formula; symmetry; case; theory; remark; ⁹¹Zr anisotropic hyperfine coupling constant b (A∥ = a + 2b) [MHz]
monoclinic ZrO2; P21/c; Cl on O's site next to Y on Zr's site, charge +1, spin 1/2, on the O site with 3 Zr at a mean 2.09 Å, about C1 symmetry, nucleus: Zr with 6 O at 2.02 to 2.30 Å and 1 Cl at 2.47 Å, 2.3 Å from the atom with the most spin; PBEsol on HSE06 geometries; "this charge is never the stable one; the isotropic part lacks core polarization"; -0.49